Computed values

With HSE06 ΔSCF on r2SCAN+rVV10 geometries, we obtain for an O atom (in ClMoO2; bonded to Mo, and to Zr of the surface; O-Mo 1.77 Å, O-surface Zr 2.20 Å) of reacted MoO2Cl2 (split into ClMoO2 (on O and Zr) and Cl (on Zr)) on bare monoclinic ZrO2(001) (coverage 0.93 per nm²) (remark: not checked against measurements; the surface is metastable, as it has a lower form; other products may be lower) a ΔBE(O 1s) vs. O bonded to Mo in MoO2Cl2(g) of -2.17 eV.

Calculations on the reaction Al(CH3)2Cl* → Al(CH3)Cl* + CH3* on Al/Ni-terminated NiAl(110) precovered with 3.0 (EtCp) per nm² (1.64 nm² cell) with optB88-vdW//rev-vdW-DF2 (remark: the same calculation in rev-vdW-DF2 missed its lab check on clean surfaces' barriers) yield an energy of the activated complex relative to the reactant in the gas phase of 0.55 eV.

With r2SCAN on HSE06 geometries, we obtain for a substitutional Sc impurity at the Ga site paired with the Ga vacancy in alpha-gallium nitride (charge -1, spin 1, about Cs symmetry, nucleus: Ga with 4 N at 1.88 to 1.97 Å, 3.85 Å from the atom with the most spin) a nuclear quadrupole coupling constant (NQCC) of gallium-69 of -23.2 MHz and a ∫(ρ↑ − ρ↓) dV over the atom's Voronoi cell of -0.002 electrons.

With r2SCAN+rVV10, we obtain for the band of the scissor of NH2 bonded to Hf (2 modes per cell) at the reacting site after the step N-Hf(NH2)(NMe2)2* + NH3 → N-Hf(NH2)2(NMe2)* + HNMe2 (earlier: Hf(NMe2)4 binds at N-H and loses NMe2 as HNMe2, then NH3 replaces the grafted group's NMe2 with NH2, releasing HNMe2) on (0001) surface of β-Si3N4 bearing 6.0 NH2 and 6.0 NH per square nanometer (1.5 nm² cell) (remark: not checked against measurements; the product may have lower forms) an IR intensity per cell with the field normal to the surface of 26 km/mol.

With r2SCAN+rVV10, we obtain for the reaction Cl(g) + H* → HCl(g) (abstraction by a radical) at a surface C atom on (000-1) face of 4H-SiC terminated by hydrogen (0.98 nm² cell) a Δμ_z per cell (z outward, surface after the step minus surface before, any gaseous product removed) of -0.06 e Å.

Calculations on the reaction Ir(C2H4)2(Cp)* → Ir(cyclo[CCHCHCHCH])(C2H4)2* + H* on Ir(111) precovered with 3.7 NH per nm² (1.61 nm² cell) with rev-vdW-DF2 (remark: this method missed its lab check on clean surfaces' barriers; the layer has a lower arrangement that the search missed; the layer rearranges into a lower form than its reference; the search may have missed a lower arrangement of the layer) yield an activation energy (E_a) relative to the adsorbed reactant state of 0.36 eV.

Calculations on an O atom (bonded to 2 In and 1 Ga; 3.90 Å from the defect) at an O vacancy with one H 4.0 Å away (charge +1; as H on metal; the missing O was bonded to 1 In and 2 Zn; the metals nearest to the vacant site are Zn at 1.8 Å, In at 2.2 Å, Zn at 2.3 Å, In at 2.8 Å and Ga at 3.1 Å) in InGaZnO4 (amorphous, quench rate = 270 K/ps) with HSE06 on r2SCAN geometries (remark: such values missed their lab check; a learned potential made the glass; includes a lasting rearrangement of the glass) yield an oxygen-17 quadrupolar coupling C_Q of 4.04 MHz.

Calculations on 2H-WSe2 (P63/mmc) with Tc on 4.17% of the W sites (6.7×10²⁰ cm⁻³) (bulk layered crystal, periodic array of neutral dopants, at the undoped r2SCAN+rVV10 lattice, site symmetry mm2, no spin-orbit coupling) with TASK on r2SCAN+rVV10 geometries (remark: not checked against measurements; another form is close in energy, and other methods may prefer it) yield a mean energy of the lowest Tc d resonance in the majority spin channel of the conduction band relative to the VBM of 1.49 eV, a bottom edge of the lowest Tc d level (majority spin) in the CB relative to the VBM of 1.38 eV, a top of the lowest Tc d level in the majority-spin channel of the conduction band above the valence band maximum of 1.60 eV, an electron occupancy of the lowest spin-up (majority) Tc d level in the conduction band of 0.0 % and a Tc weight of the lowest majority-spin Tc d level in the conduction band of 29 %.

Calculations on volume diffusion of Re in BCC Mo with DFT (r2SCAN) (remark: this method missed its lab check) yield an activation energy for migration of the Re–vacancy pair on Mo sites of 1.68 eV.

With r2SCAN with semicore states, we obtain for an O atom (bonded to 2 In and 2 Zn at 1.97 to 2.06 Å) in amorphous In-Ga-Zn oxide (In:Ga:Zn = 5:1:3) (defect-free, quenched sample 6) (remark: such values missed their lab check; a learned potential made the glass) an oxygen-17 quadrupolar coupling C_Q of -1.92 MHz.

With RPBE//rev-vdW-DF2, we obtain for CF3C(O)2CC(CF3)O* dissociation to CF3C(O)CC(CF3)O* + O* at the (100) surface of rhodium (remark: not checked against measurements) a ΔE_rxn (species adsorbed separately) of -0.80 eV.

Calculations on one impact of a neutral 15 eV Ar atom on bare MgO(100) (incident along the normal, aimed at a point 0.1 Å from the middle of the widest gap between the top atoms, on a line that passes 1.40 Å from O at the top and 1.45 Å from Mg at the top, slab at 0 K, depths below the host's highest atom, negative above it) with r2SCAN molecular dynamics (remark: one trajectory, not a mean) yield a nearest-neighbor distance d_NN of the projectile at 1.3 fs of 4.04 Å, a nearest-neighbor distance d_NN of the projectile at 8.9 fs of 3.44 Å, a nearest-neighbor distance d_NN of the projectile at 16.6 fs of 2.86 Å, a nearest-neighbor distance d_NN of the projectile at 24.4 fs of 2.34 Å, a nearest-neighbor distance d_NN of the projectile at 33.3 fs of 1.96 Å and a nearest-neighbor distance d_NN of the projectile at 35.6 fs of 1.92 Å.

Calculations on the aqueous cleavage of the Ti-O bond of Ti(OH)2F-OTi(OH)3 (a cluster model of TiO2) by water (3 further explicit waters, in pure water, hydrolysis) with ωB97M-V/C-PCM//B3LYP-D4 (remark: this method missed its lab check; includes the metal's uptake of water; the metal may hold too few waters; forms with a further bridge, which can be much lower, were left out) yield a free energy of the pre-reaction complex with respect to the isolated reactants at 25 °C of -31.0 kJ mol⁻¹, a transition-state Gibbs energy with respect to the separated reactants (Ti–O scission, 25 °C) of 28.9 kJ mol⁻¹ and a relative free energy of the product complex (PC) at 25 °C, with the sum of the isolated reactants set to zero of 4.9 kJ mol⁻¹.

With ωB97X-D3(BJ), we obtain for the gas-phase TS for protolytic formation of SiBr(OCH3)3 from SiBr2(OCH3)2 and CH3OH with release of HBr (singlet path) an interatomic distance R(Si-Br) of the cleaving bond of 2.72 Å, a MBO of the breaking Si–Br bond of 0.54, an interatomic distance R(H-O) of the cleaving bond of 1.02 Å, a MBO of the breaking H–O bond of 0.75, a forming Si–O bond length of 1.79 Å and a MBO(Si···O) for the bond being formed of 0.79.

With hybrid DFT (HSE06), we obtain for interstitial Cl in rock-salt PbSe (Fm-3m) (remark: a lower state may be missing; the guest may have taken a host atom's site; spin-orbit coupling matters here, and is left out; this method missed its lab check) a (+1/-1) transition level above the valence band of 0.34 eV and a (+1/-1) transition level below the conduction band of 0.38 eV.

With HSE06+D3(BJ), we obtain for an S vacancy with added 2 F near the interface of amorphous Al2O3 on monolayer MoS2 (1.5 Å into the monolayer MoS2 from interface 1) (remark: one site in one model; includes a wider rearrangement of the stack; an unsure charge correction; its depth differs with its charge; this method missed its lab check) a Fermi level at the -1/-2 charge-state crossover, relative to the monolayer MoS2 VBM of 2.07 eV.

Calculations on bond cleavage in adsorbed MoOCl4 yielding MoCl4* + O* on the Mo/Si termination of tetragonal MoSi2(110) with optB88-vdW//rev-vdW-DF2 (remark: the same calculation in rev-vdW-DF2 missed its lab check; it probably has a faster way to split) yield an activation energy (E_a) relative to the adsorbed reactant state of 0.70 eV and an energy of the activated complex relative to the reactant in the gas phase of -4.23 eV.

Calculations on an As interstitial in 4H-silicon carbide (P6_3mc, no. 186) (4H polytype, neutral, 1 unpaired electron, 1e20 defects/cm³, averaged over directions) with HSE06 (partly with r2SCAN force constants) + T-matrix and Boltzmann transport (remark: the same calculation in r2SCAN missed its lab check; leaves out scattering by the defect's spin or reorientation; from a small supercell, whose images affect the defect strongly) yield a lattice contribution to thermal conductivity at room temperature including boundary scattering with L_b = 20 nm of 21.6 W m⁻¹ K⁻¹, a lattice contribution to thermal conductivity at room temperature including boundary scattering with L_b = 100 nm of 40.1 W m⁻¹ K⁻¹ and a lattice contribution to thermal conductivity at room temperature including boundary scattering with L_b = 1000 nm of 64.4 W m⁻¹ K⁻¹.

Calculations on the (100) surface of ZnTe (F-43m) (18.3 Å slab, with a stepped cut in a cell of 6.12 × 6.12 Å) with DFT (r2SCAN) (remark: the clean faces are a reconstruction, which may need heat to form; may depend on the slab's thickness; may be a surface state) yield an E_vac − E_HOMO of 5.32 eV.

With r2SCAN with semicore states, we obtain for an In atom (bonded to 6 O at 2.08 to 2.23 Å) in amorphous oxide of In and Ga in the atomic ratio 1:5 (defect-free, quenched sample 4) (remark: such values missed their lab check, which had only other elements; a learned potential made the glass) a ¹¹⁵In quadrupolar coupling constant C_Q of 158 MHz.

Calculations on [Rh(C3H2O4)(H2O)4]⁺ in aqueous solution (octahedral, singlet, ligand bound by 2 carboxyl O; ligand, in any protonation state: malonate) with B3LYP-D4/C-PCM with no outer waters yield a d(Rh–O_carboxyl) of 1.983 Å, a min. Rh–water bond length of 2.050 Å and a longest Rh–water bond distance of 2.093 Å.

Calculations on the gas-phase addition MoO2(C5H7O2)2 + HI → MoO(C5H7O2)2(OH)I (acac: acetylacetonate) with ωB97X-D3(BJ) yield an entropy change of the reaction at 298 K and 1 bar of -154.1 J/(mol K) and a vibrational zero-point term in Δ_rH of 16.3 kJ mol⁻¹.

With hybrid DFT (HSE06), we obtain for Si on Ge's site next to a vacancy of Ge in rutile GeO2 (P42/mnm) (charge -3, spin 1/2, about C1 symmetry, nucleus: O with 1 Si at 1.80 Å and 1 Ge at 1.93 Å, with the most spin) a smallest-magnitude principal value of the ¹⁷O hyperfine tensor of 69.9 MHz, a ¹⁷O principal hyperfine coupling constant (middle by magnitude) of 73.7 MHz, a largest-magnitude principal value of the ¹⁷O hyperfine tensor of -319 MHz and a core correction A_1c to the ¹⁷O Fermi-contact hyperfine coupling of 110 MHz.

Calculations on the reaction Ru(C6H6)(tmm)* → Ru(cyclo[CCHCHCHCHCH])(tmm)* + H* on Ru(0001) precovered with 10.1 H per nm² (1.59 nm² cell, tmm: trimethylenemethane) with rev-vdW-DF2 (remark: the barrier may be too high, as the path starts above the reactants' lowest state; the search may have missed a lower arrangement of the layer) yield a C-H bond length in the transition state (breaking bond) of 1.55 Å, a magnitude of the TS imaginary frequency with the slab atoms held fixed of 814 1/cm, a net Bader charge of the adsorbate at the transition state of -0.14 e and a ZPE correction to the forward barrier of -0.13 eV.